Simulation summary

Calculations on a (010)-oriented surface of Ti4TaIr intermetallic (C2/m, no. 12) with r²SCAN (remark: on (010), O next to Ti, H to Ir, Ta and Ti) yield an energy of H2O's fragments side by side in r2SCAN of -3.35 eV.